At the DFT-r2SCAN level, an In atom (bonded to 6 O; 3.64 Å from the defect) at an O vacancy with one H 3.7 Å away (charge +1; as H on metal; the missing O was bonded to 3 In and 1 Zn; the metals nearest to the vacant site are Zn at 1.6 Å, In at 2.1 Å, In at 2.6 Å, Zn at 3.0 Å and In at 3.0 Å) in amorphous mixed oxide of indium, gallium and zinc in the atomic proportions 5:1:3 (remark: such values missed their lab check, which had only other elements; a learned potential made the glass) shows a ¹¹⁵In NQCC (C_Q) of 206 MHz and an asymmetry parameter η of the electric field gradient tensor of 0.73.

According to DFT-r2SCAN, an In atom (bonded to 6 O; 3.45 Å from the defect) at interstitial H (charge -1; as H on metal; nearest metals In at 1.7 Å, In at 3.1 Å, In at 3.1 Å, In at 3.2 Å and In at 3.5 Å) in amorphous In2O3 (a-In2O3) (remark: such values missed their lab check, which had only other elements; a learned potential made the glass; usually not the lowest form at this charge; includes a lasting rearrangement of the glass; the sign means little, as η is near 1) has a ¹¹⁵In NQCC (C_Q) of 127 MHz and an asymmetry parameter η of the electric field gradient tensor of 0.98.